{"formula": "hydrogenated amorphous silicon carbonitride (SiCN:H) with 39% H (modelled as Si36N22C28H54)", "case": "reaction Si-C + H2 → Si-H + H-C of one molecule with one Si-C bond, at one 1.89 Å bond picked for a low product, with the attacked Si bonded to 1 H, 1 N and 2 C, and the leaving C to 1 H and 3 Si at angles of 90°, 110° and 146° to the bond", "xc": "r²SCAN on r²SCAN+rVV10 geometries", "remark": "the same calculation in r2SCAN+rVV10 missed its lab check on reaction energies; the glass is a bond-switching model", "overall reaction energy from the free gas molecule and guest-free glass to the product (negative if downhill) [eV]": -1.06}
{"formula": "amorphous SiO2 with 4.1 OH per nm²", "case": "intact adsorbed Hf(MeCp)2Me(OMe), coverage 0.69 per nm²", "xc": "r²SCAN on r²SCAN+rVV10 geometries", "remark": "one small patch, and a learned potential made the glass; the surface is metastable, as it has a lower form", "adsorption-induced vacuum level shift ΔE_vac (relative to the surface without adsorbate) [eV]": -0.43}
{"formula": "wurtzite Al0.75Sc0.25N with Lu on 2.08% of the cation sites", "case": "stress-free, one quasi-random Al35Sc12LuN48 cell", "xc": "HSE06", "stiffened longitudinal acoustic velocity along c [km/s]": 9.04}
{"formula": "gas-phase reaction SiH3(CH2tBu) → SiH3 + CH2tBu", "xc": "ωB97M(2)//PBE0-D3(BJ)", "BDE at 298 K [kJ mol⁻¹]": 362.1}
{"formula": "orthorhombic ZrSi2", "sg": "Cmcm", "case": "Co at the Si position (CoSi), Si 4c site with nearest-neighbor Si at 2.60 Å", "xc": "PBEsol + defect scattering theory", "remark": "not checked against measurements; it's magnetic in only some functionals", "average residual resistivity per at.% over crystal directions, dilute limit [μΩ cm per at.%]": 57.0}
{"formula": "BH2N(CH3)2 adsorbed on Mo(110)", "xc": "rev-vdW-DF2", "ΔE_ZPE upon adsorption [eV]": -0.01, "sum of net atomic Bader charges over the adsorbate [e]": -0.61, "work function change upon adsorption at one adsorbate per 1.12 nm² [eV]": -0.72, "maximum harmonic vibrational wavenumber of the adsorbate [1/cm]": 3001}
{"formula": "amorphous multicomponent oxide with In, Ga and Zn cations in a mole ratio of 1:3:6", "case": "Zn atom (bonded to 3 O; to 4 O without the defect; 2.37 Å from the defect) at an O vacancy (charge +2; the missing O was bonded to 1 Ga and 3 Zn; nearest metals Ga at 2.1 Å, Zn at 2.4 Å, Zn at 2.4 Å, Zn at 2.6 Å and Zn at 2.9 Å)", "xc": "r²SCAN", "remark": "such values missed their lab check; a learned potential made the glass; includes a lasting rearrangement of the glass", "C_Q(⁶⁷Zn) [MHz]": 56.3, "asymmetry parameter η of the electric field gradient tensor": 0.11}
{"formula": "SiMe3Cl adsorbed on amorphous HfO2 with 6.7 OH per nm²", "case": "molecularly adsorbed at 0.84 per nm²", "xc": "ωB97M-V//r²SCAN+rVV10", "remark": "not checked against measurements; one small patch, and a learned potential made the glass", "adsorption energy, defined as E(adsorbate/surface) − E(surface) − E(free adsorbate) [eV]": -0.94}
{"formula": "the gas-phase ion-pair formation e⁻ + MnI2 → MnI⁺ + I⁻ + e⁻", "xc": "B2GP-PLYP-D3(BJ)//ωB97X-D3(BJ)", "remark": "not checked against measurements", "thermodynamic threshold energy at 0 K [eV]": 7.89}
{"formula": "polar orthorhombic (Pca21) Hf0.5Zr0.5O2 with Cr on 6.25% of the cation sites and compensating vacancies on 1.56% of the O sites", "case": "cell and ions relaxed to zero stress, single Hf15Zr15Cr2O63 SQS cell", "xc": "r²SCAN+rVV10", "calculated density [g/cm^3]": 8.042, "effective polar optical phonon frequency [1/cm]": 312}
{"formula": "tetragonal LaPd2Si2", "sg": "I4/mmm", "xc": "TASK", "remark": "not checked against measurements", "ballistic conductance per unit area across the (001) plane [×10¹⁵ S/m²]": 0.732, "ballistic conductance per unit area across the (100) plane [×10¹⁵ S/m²]": 0.526, "ballistic conductance per unit area across the (110) plane [×10¹⁵ S/m²]": 0.512, "ballistic conductance per unit area across the (101) plane [×10¹⁵ S/m²]": 0.581, "ballistic conductance per unit area across the (111) plane [×10¹⁵ S/m²]": 0.540, "direction-averaged specific Sharvin conductance [×10¹⁵ S/m²]": 0.612}
{"formula": "ferroelectric LiTaO3", "sg": "R3c", "case": "interstitial Na", "xc": "HSE06", "remark": "the guest may have taken a host atom's site", "nearest-neighbour distance dNN of Na (neighbour: O), charge +1 [Å]": 2.15}